{"formula": "WSSe", "case": "atomically thin sheet", "xc": "PBE", "remark": "doubtful", "EA [eV]": 4.11}
{"formula": "ordered In0.5Ga0.5Se", "case": "atomically thin sheet, uniaxial strain of +0.8% parallel to the shortest primitive vector", "xc": "LDA", "remark": "doubtful", "EA [eV]": 4.33}
{"formula": "SnSe (tin(II) selenide)", "case": "atomically thin sheet", "xc": "HSE06", "remark": "doubtful: the k-points may have missed a band edge, or a crossing of bands", "EA [eV]": 3.19}
{"formula": "ordered Sn0.5Ge0.5O", "case": "atomically thin sheet", "xc": "r²SCAN", "remark": "doubtful", "EA [eV]": 3.57}
{"formula": "SbInSe2Te", "case": "atomically thin sheet, biaxially strained in plane by +0.5%", "xc": "revPBE+D3(BJ)", "remark": "doubtful", "EA [eV]": 4.79}
{"formula": "NiI2 (nickel diiodide)", "case": "atomically thin sheet", "xc": "PBE", "EA [eV]": 4.90}
{"formula": "Si2AsP", "case": "sheet, -1% biaxial strain in its plane", "xc": "HSE06@PBE", "remark": "doubtful", "EA [eV]": 3.47}
{"formula": "HfS2 (hafnium disulphide)", "case": "atomically thin sheet, biaxially strained in plane by +2.25%", "xc": "PBE", "EA [eV]": 4.99}
{"formula": "SnGeSe2", "case": "sheet", "xc": "r²SCAN+rVV10", "EA [eV]": 3.93}
{"formula": "MoSe2 (molybdenum diselenide)", "case": "atomically thin sheet, lattice fixed to that of MoS2", "xc": "LDA", "EA [eV]": 4.04}
{"formula": "Bi3SbTe6", "case": "atomically thin sheet", "xc": "PBEsol", "EA [eV]": 4.42}
{"formula": "SnSSe", "case": "sheet", "xc": "revPBE", "remark": "doubtful", "EA [eV]": 5.38}
{"formula": "GeSe (germanium monoselenide)", "case": "atomically thin sheet, biaxially strained in plane by +1.5%", "xc": "LDA", "EA [eV]": 3.71}
{"formula": "In2SbBr", "case": "sheet", "xc": "vdW-DF-C09", "remark": "doubtful", "EA [eV]": 3.01}
{"formula": "In2Ga4Se3S3", "case": "sheet, +6% uniaxial strain along a shortest lattice vector", "xc": "PBEsol", "remark": "doubtful", "EA [eV]": 4.46}
{"formula": "ordered WS1.5Se0.5", "case": "atomically thin sheet", "xc": "r²SCAN", "remark": "doubtful", "EA [eV]": 3.51}